According to r²SCAN, CeFeSiN (space group P4/nmm) has a site-resolved magnetic moment (Ce) of 0.74 μ_B, a site-resolved magnetic moment (Fe) of 2.26 μ_B, a site-resolved magnetic moment (Si) of -0.04 μ_B and a site-resolved magnetic moment (N) of -0.05 μ_B.